First-principles data

Formula; Space group; System; Theory; Remark; Result
ordered Mg₀.₃₇₅Zn₀.₆₂₅O; Fmm2; Au_Mg defect (site 2 of 2), 1 of 6 replaced; TASK; -; "net spin moment of the cell 0.998 μB; largest spin moment on one atom 0.468 μB"
wurtz-stannite Cu₂MgSiS₄; -; Ir_Mg defect, 1 of 4 replaced; r2SCAN+D3(BJ); -; "net spin moment of the cell 1 μB; largest spin moment on one atom 0.510 μB"
kesterite ZnCu₂GeTe₄; -; Co_Ge defect, 1 of 4 replaced; PBEsol; doubtful: the moment doesn't fit the electron count, so bands are partly filled on this k-mesh; "net spin moment of the cell 1.692 μB; largest spin moment on one atom 1.390 μB"
MnPd9Au2; P4/mmm; Ag substituting for Au, 1 in 4; HSE06; doubtful; net spin moment of the cell 13.68 μB